Computed values

Compound	Space group	Theory	Remark	Energy of mixing ΔE$_{mix}$ (reference states: HgZn$_{2}$S$_{2}$Se and HgMg$_{2}$S$_{2}$Se, both in space group R3m) [meV per atom]
HgMgZnS2Se	Pm	rev-vdW-DF2+U	doubtful: it includes the strain energy of another functional's geometry	5.265